Computed values

crystal  symmetry  functional  result
BaHCl3  P21/c  r²SCAN+rVV10  mean Bader basin volume V_Bader of Ba 26.0 Å^3; mean Bader basin volume V_Bader of H 3.0 Å^3; mean Bader basin volume V_Bader of Cl 32.5 Å^3
HoCuO3  Pbcm  r²SCAN  mean Bader basin volume V_Bader of Ho 12.5 Å^3; mean Bader basin volume V_Bader of Cu 10.4 Å^3; mean Bader basin volume V_Bader of O 12.1 Å^3
PdSeO3  P21/m  r²SCAN+rVV10  mean Bader basin volume V_Bader of Pd 17.9 Å^3; mean Bader basin volume V_Bader of Se 15.3 Å^3; mean Bader basin volume V_Bader of O 13.7 Å^3
Na3MoN3  Cc  r²SCAN  mean Bader basin volume V_Bader of Na 9.3 Å^3; mean Bader basin volume V_Bader of Mo 12.6 Å^3; mean Bader basin volume V_Bader of N 21.6 Å^3
Ru2Y13  P-1  r²SCAN  mean Bader basin volume V_Bader of Y 28.4 Å^3; mean Bader basin volume V_Bader of Ru 44.3 Å^3
Zn2FrF6  P-31m  r²SCAN  mean Bader basin volume V_Bader of Fr 41.8 Å^3; mean Bader basin volume V_Bader of Zn 8.1 Å^3; mean Bader basin volume V_Bader of F 15.7 Å^3
C6H14N8O4  P21/c  r²SCAN+rVV10  mean Bader basin volume V_Bader of C 6.3 Å^3; mean Bader basin volume V_Bader of H 2.9 Å^3; mean Bader basin volume V_Bader of O 17.8 Å^3; mean Bader basin volume V_Bader of N 14.9 Å^3
Na3Mn2CrS6  C2/m  r²SCAN  mean Bader basin volume V_Bader of Na 8.9 Å^3; mean Bader basin volume V_Bader of Mn 10.2 Å^3; mean Bader basin volume V_Bader of Cr 9.8 Å^3; mean Bader basin volume V_Bader of S 27.0 Å^3
YTlGeTe3  P21/m  r²SCAN+rVV10  mean Bader basin volume V_Bader of Tl 31.1 Å^3; mean Bader basin volume V_Bader of Y 16.2 Å^3; mean Bader basin volume V_Bader of Ge 21.4 Å^3; mean Bader basin volume V_Bader of Te 43.3 Å^3
Sc3Hf3FeBi2  P-62m  r²SCAN  mean Bader basin volume V_Bader of Sc 13.3 Å^3; mean Bader basin volume V_Bader of Hf 21.0 Å^3; mean Bader basin volume V_Bader of Fe 26.2 Å^3; mean Bader basin volume V_Bader of Bi 37.8 Å^3
C10H13NO2S  P-1  r²SCAN+rVV10  mean Bader basin volume V_Bader of C 11.0 Å^3; mean Bader basin volume V_Bader of H 6.4 Å^3; mean Bader basin volume V_Bader of O 18.3 Å^3; mean Bader basin volume V_Bader of N 13.5 Å^3; mean Bader basin volume V_Bader of S 5.6 Å^3
Re2Sr3O9  R-3m  r²SCAN  mean Bader basin volume V_Bader of Sr 15.7 Å^3; mean Bader basin volume V_Bader of Re 9.3 Å^3; mean Bader basin volume V_Bader of O 12.3 Å^3